Calculated properties

P-type transport in orthorhombic Ba2 Ge5 N8 (Pmn21, No. 31) was studied in HSE06 + SOC, where its thermopower at 300 K for a doping level of 1e+18 cm⁻³ equals 690 μV/K, its thermopower at 300 K for a doping level of 1e+19 cm⁻³ equals 492 μV/K, its thermopower at 300 K for a doping level of 1e+20 cm⁻³ equals 294 μV/K and its thermopower at 300 K for a doping level of 1e+21 cm⁻³ equals 94 μV/K.